tetragonal B1 O4 W1 (space group #141) | DFT-HSE06 | HSE06 bulk modulus: 288 GPa | shear modulus (HSE06): 138 GPa | HSE06 Young's modulus: 358 GPa
orthorhombic B6 Ce1 Re1 Ru1 (space group #44) | DFT-HSE06 | HSE06 bulk modulus: 281 GPa | shear modulus (HSE06): 162 GPa | HSE06 Young's modulus: 409 GPa
monoclinic As2 Ga1 Mn1 O8 (space group #15) | DFT-HSE06 | HSE06 bulk modulus: 21 GPa | rigidity modulus: 15.6 GPa | HSE06 Young's modulus: 38 GPa | Poisson's ratio ν (polycrystalline): 0.205
tetragonal Ge2 O6 Ti1 (space group #136) | DFT-HSE06 | HSE06 bulk modulus: 249 GPa | shear modulus (HSE06): 141 GPa | HSE06 Young's modulus: 356 GPa